Simulation summary

Task: estimate the DFT (PBEsol) result for the (001) surface of Cu2ZrS3 (C2/m) (6.4 Å film).
Answer: specific surface energy 0.46 J m-2

Q: What does hybrid DFT (HSE06) give for CuGeAsSe(11-20) surface (R3m, rhombohedral) (7.9 Å film) (remark: doubtful: it includes the strain energy of another functional's geometry)?
A: The specific surface energy is 0.48 J m-2.